Simulation summary

Q: What does DFT (r2SCAN) give for Mg2ZnV2O8 in C2/m?
A: The bulk modulus is 128 GPa.

Task: estimate the PET-MAD-S 1.6 (machine-learned potential) result for CdHg3S2Te2 in Amm2.
Answer: bulk modulus 46 GPa

Task: estimate the DFT (PBEsol) result for W3Ta2MoAl2 in Pm.
Answer: bulk modulus 237 GPa

Q: What does PET-OMat-S (machine-learned potential) give for orthorhombic Zn2Ti2InSc3N2 in Fmmm?
A: The bulk modulus is 104 GPa.